DFT results

dried a-SiO$_2$ with strained, exposed Si sites and 1.4 free OH/nm², reaction O-H* + Ru(tmm)(CO)3 → O-Ru(CO)3(tmm·H)* (Ru(tmm)(CO)3 = tricarbonyl(trimethylenemethane)ruthenium) at a full inhibitor layer of aniline (bound by aniline → C6H6N* + H*; 1.4 per nm²), 1.45 nm² cell, gas at 10 Pa; transition-state theory on HSE06-D3(BJ)//r²SCAN+rVV10 (remark: not checked against measurements; a higher saddle may lie on the way; an unconfirmed saddle; one patch of a glass that a learned potential made; the slab has a lower form; with estimated vibrations); Arrhenius activation energy E$_a$ with the adsorbed state as initial state, T = 250 °C: 1.24 eV; log10 k$_{fwd}$ (k$_{fwd}$ in s⁻¹, adsorbed reactant) at 250 °C: 0.5; decadic logarithm of the reverse reaction rate constant, k in s⁻¹, at 250 °C: 2.5; log10 of the forward rate per site in s⁻¹ at 250 °C, ignoring the reverse reaction: -6.9
clean Co(0001), reaction MoCl5 → MoCl4* + Cl* at a full inhibitor layer of acetic acid (bound by AcOH → C2H3O2* + ½ H2; 6.8 per nm²), 1.47 nm² cell, gas at 10 Pa; transition-state theory on r²SCAN+rVV10 (remark: not checked against measurements; each molecule is taken to wait as the bound ion; from a constrained structure, not a true saddle; the adsorbed precursor is ionized, so this holds only at about one per cell; the inhibitors move aside, over an unknown barrier; with estimated vibrations); Arrhenius activation energy E$_a$ with the adsorbed state as initial state, T = 400 °C: 1.43 eV; log10 of the attempt frequency for reaction from the adsorbed state in s⁻¹ at 400 °C: 12.1; log10 k$_{fwd}$ (k$_{fwd}$ in s⁻¹, adsorbed reactant) at 400 °C: 1.4; log10 of the forward rate per site in s⁻¹ at 400 °C, ignoring the reverse reaction: 0.9
amorphous Ta$_2$O$_5$ with 4.7 OH/nm², reaction O-H* + RuO4 → O-RuO3(OH)*, 1.27 nm² cell, gas at 10 Pa; transition-state theory on r²SCAN+rVV10 (remark: this method missed its lab check on sticking probabilities; a lower path may exist; one patch of a glass that a learned potential made; the slab has a lower form); Arrhenius activation energy E$_a$ with the adsorbed state as initial state, T = 250 °C: 1.38 eV; log10 of the attempt frequency for reaction from the adsorbed state in s⁻¹ at 250 °C: 11.0; log10 k$_{fwd}$ (k$_{fwd}$ in s⁻¹, adsorbed reactant) at 250 °C: -2.3; decadic logarithm of the reverse reaction rate constant, k in s⁻¹, at 250 °C: 9.8; log10 of the forward rate per site in s⁻¹ at 250 °C, ignoring the reverse reaction: -7.5
amorphous Si$_3$N$_4$ film surface with NH$_2$ and NH site densities of 4.3 and 4.3 nm⁻², respectively, reaction N-H* + Hf(NEtMe)4 → N-Hf(NEtMe)3* + HNEtMe (Hf(NEtMe)4 = tetrakis(ethylmethylamido)hafnium) at a full inhibitor layer of acetic acid (bound by AcOH + NH2* → C2H3O2* + NH3; 4.3 per nm²), less one molecule per cell,, 1.16 nm² cell, gas at 10 Pa; transition-state theory on rev-vdW-DF2//r²SCAN+rVV10 (remark: not checked against measurements; crowded by its periodic images; its edge-sharing tetrahedra may be unusually reactive; one patch of a glass that a learned potential made; the slab has a lower form; with estimated vibrations); Arrhenius activation energy E$_a$ with the adsorbed state as initial state, T = 250 °C: 1.28 eV; log10 k$_{fwd}$ (k$_{fwd}$ in s⁻¹, adsorbed reactant) at 250 °C: 0.7